Calculated properties

PBEsol predicts that a thin (110)-oriented layer of CoGaGe (thickness t ≈ 10 Å (ordered-cell indices), Fe substitution at the outermost Co sites) has an average nearest-neighbor distance ⟨d_NN⟩ of 2.403 angstrom, a z_max − z_min of the atomic positions of 7.986 angstrom and a nearest-neighbour separation between a substitutional atom and the host film of 2.392 angstrom.

r2SCAN predicts that a Pb4GeTe5(11-20) slab (R-3m) (8.9 Å thick) has an average nearest-neighbor distance ⟨d_NN⟩ of 2.979 angstrom, a vertical distance between the film's topmost and bottommost nuclei of 7.194 angstrom and a minimum interatomic distance of 2.762 angstrom.

r2SCAN gives a Ti2Ni2CuAl5(100) slab (P4/mbm) (17.4 Å thick) an average nearest-neighbor distance ⟨d_NN⟩ of 2.451 angstrom, a vertical distance between the film's topmost and bottommost nuclei of 16.54 angstrom and a minimum interatomic distance of 2.305 angstrom.

r2SCAN predicts that a Rh6CoPt2(100) slab (C2/m) (21.6 Å thick) has an average nearest-neighbor distance ⟨d_NN⟩ of 2.635 angstrom, a vertical distance between the film's topmost and bottommost nuclei of 20.77 angstrom and a minimum interatomic distance of 2.519 angstrom.

r2SCAN gives a Zr8CN2(001) slab (C2/m) (14.6 Å thick) an average nearest-neighbor distance ⟨d_NN⟩ of 2.229 angstrom, a vertical distance between the film's topmost and bottommost nuclei of 12.57 angstrom and a minimum interatomic distance of 2.197 angstrom.

r2SCAN predicts that a Si2CGe(110) slab (Fmm2) (9.7 Å thick) has an average nearest-neighbor distance ⟨d_NN⟩ of 1.894 angstrom, a vertical distance between the film's topmost and bottommost nuclei of 8.534 angstrom and a minimum interatomic distance of 1.770 angstrom.

PBEsol predicts that a ScAu5(010) slab (C2/m) (4.1 Å thick) has an average nearest-neighbor distance ⟨d_NN⟩ of 2.782 angstrom, a vertical distance between the film's topmost and bottommost nuclei of 2.262 angstrom and a minimum interatomic distance of 2.771 angstrom.

PBEsol predicts that a thin (110)-oriented layer of MgZrNi2 (thickness ≈ 9 Å, Zn substituted for the outermost Mg) has an average nearest-neighbor distance ⟨d_NN⟩ of 2.531 angstrom, a z_max − z_min of the atomic positions of 6.488 angstrom and a nearest-neighbour separation between a substitutional atom and the host film of 2.561 angstrom.

HSE06+D3 predicts that an isolated sheet of HfSn4SSe9 (Cm) (1-layer-thick film) has an average nearest-neighbor distance ⟨d_NN⟩ of 2.663 angstrom, a z_max − z_min of the atomic positions of 3.323 angstrom, a lattice parameter a of 3.780 angstrom and a lattice parameter b of 32.83 angstrom.

PBEsol gives a thin (0001)-oriented layer of V4Mo (film thickness ~9 Å, {111}-oriented with respect to the parent cubic axes, Nb in place of the outermost V) an average nearest-neighbor distance ⟨d_NN⟩ of 2.531 angstrom, a z_max − z_min of the atomic positions of 7.723 angstrom and a nearest-neighbour separation between a substitutional atom and the host film of 2.590 angstrom.

r2SCAN gives the (0001) surface of TiW3 (R-3m) (4.6 Å film) an average nearest-neighbor distance ⟨d_NN⟩ of 2.504 angstrom, a vertical distance between the film's topmost and bottommost nuclei of 3.602 angstrom and a minimum interatomic distance of 2.415 angstrom.

PBEsol gives a CaCo2BP(100) slab (I4mm) (5.4 Å thick) an average nearest-neighbor distance ⟨d_NN⟩ of 2.174 angstrom, a vertical distance between the film's topmost and bottommost nuclei of 4.246 angstrom and a minimum interatomic distance of 1.899 angstrom.

r2SCAN+D3(BJ) gives an isolated sheet of titanium monofluoride (R-3m) (thickness of 4 layers) an average nearest-neighbor distance ⟨d_NN⟩ of 2.092 angstrom, a z_max − z_min of the atomic positions of 25.20 angstrom and a mean layer spacing of 6.871 angstrom.

r2SCAN gives an ordered W0.75Mo0.25(100) slab (P4/nmm) (7.9 Å thick) an average nearest-neighbor distance ⟨d_NN⟩ of 2.646 angstrom.

r2SCAN predicts that the (11-20) surface of B5SbAs4 (R3m) (6.9 Å film) has an average nearest-neighbor distance ⟨d_NN⟩ of 2.049 angstrom, a vertical distance between the film's topmost and bottommost nuclei of 6.198 angstrom and a minimum interatomic distance of 1.996 angstrom.

r2SCAN gives the (100) surface of LaNi9In2 (P4/mbm) (12.3 Å film) an average nearest-neighbor distance ⟨d_NN⟩ of 2.478 angstrom, a vertical distance between the film's topmost and bottommost nuclei of 10.85 angstrom and a minimum interatomic distance of 2.339 angstrom.